First-principles data

DFT (PBEsol) run on strontium magnesium oxide (SrMgO₂) in P4/nmm, #129 finished: calculated smallest direct gap = 3.361 eV
MACE-MPA-0 (machine-learned potential) run on NaSbSe2 in R-3m finished: lowest optical phonon at the zone centre (negative if imaginary) = 62.91 cm⁻¹
DFT (PBEsol) run on Zr₃GeO₈ in P-43m, #215 finished: Poisson's ratio (Hill average) = 0.318, longitudinal speed of sound in a polycrystal = 7.685 km/s, transverse speed of sound in a polycrystal = 3.968 km/s, elastic Debye temperature = 600.1 K
evGW0@r2SCAN run on magnesium cadmium mercury selenide (MgCdHg₂Se₄) in I-42m, #121, -1.6% uniaxial strain along [100] finished: calculated band gap = 0.95 eV